Compound, Symmetry, Case, Method, Remark, Hf-177 isotropic HFCC [MHz], ¹⁷⁷Hf dipolar HFC A_dip (A∥ = A_iso + 2A_dip) [MHz]
monoclinic hafnium(IV) oxide, -, "tantalum–nitrogen defect pair (Ta(Hf)–N(i)), charge +1, spin 1/2, about C1 symmetry, nucleus: Hf with 6 O at 2.03 to 2.24 Å and 1 N at 2.20 Å, 2.2 Å from the atom with the most spin", r2SCAN on HSE06 geometries, hardly checked against measurements for such a metal; this charge is never the stable one; the isotropic part lacks core polarization, 4.86, 1.28
HfZrO4, Pc, "Si on Hf's site next to Sr on Hf's site, polar orthorhombic phase, Hf and Zr in alternate (001) planes, charge -1, spin 1/2, about C1 symmetry, nucleus: Hf with 7 O at 2.07 to 2.21 Å, 2.14 Å from the atom with the most spin", DD-PBE0 on HSE06 geometries, this charge is never the stable one; the isotropic part lacks core polarization, -13.0, -0.47
hafnium(IV) silicate, "I41/amd, No. 141", "fluorine–vacancy defect pair (F(O)–V(O)), charge 0, spin 1/2, about Cs symmetry, nucleus: Hf with 6 O at 2.09 to 2.26 Å and 1 F at 2.27 Å, 3.05 Å from the atom with the most spin", HSE06, "hardly checked against measurements for such a metal; this charge is never the stable one; the orbital term is left out, and may be large; the isotropic part lacks core polarization", 129, 8.78